Simulation summary

With DFT-r2SCAN, we obtain for a (100)-oriented rutile VO₂ surface (slab thickness = 6.8 Å) a γ_surf of 0.84 J/m2.